compound; case; method; remark; result
the reaction SiH2I2* → SiHI2* + H* on Si-terminated tetragonal MoSi2(112) precovered with 3.6 (Cp) per nm²; 1.65 nm² cell; harmonic transition-state theory on RPBE//rev-vdW-DF2; "the layer rearranges into a higher form than its reference, and a lower one may exist; the search may have missed a lower arrangement of the layer; the barrier may be too low, as DFT didn't follow the whole path"; "log10 k_b (s⁻¹ per site, unit coverages) at 300 °C 5.1; log10(s_r) at 300 °C, with s_r the reactive sticking coefficient without blocking by the layer -24.4"
the reaction Ru(CH3)Cp(CO)2* → Ru(cyclo[CCHCHCHCH])(CH3)(CO)2* + H* on Ru(0001); -; harmonic transition-state theory on rev-vdW-DF2; "this method missed its lab check on barriers; a ligand is bound by another atom than usual; an adsorbate's ring lies on the surface, and has nearly left its metal; it probably has a faster way to split"; log10 k_b (s⁻¹ per site, unit coverages) at 300 °C -2.7